According to r²SCAN+rVV10, the etch step (*O)3Si(OH) + HF(g) + H2O(g) → (*O)2SiF(OH) + *OH + H2O(g) (HF breaking the Si-O back bond, with H2O as the proton's relay) on amorphous SiO2 with 1.4 free OH per nm² (at the Si that starts bonded to O at 1.62, O at 1.63, O at 1.65 and O at 1.66 Å, whose 1.66 Å bond breaks, 1.45 nm² cell) (remark: not checked against measurements; a lower adsorbed state, with the proton already passed, may exist; one patch of a glass that a learned potential made; one site of one small amorphous model; the surface is metastable, as it has a lower form) has a co-adsorption energy of both molecules before reaction (negative if bound) of -1.23 eV.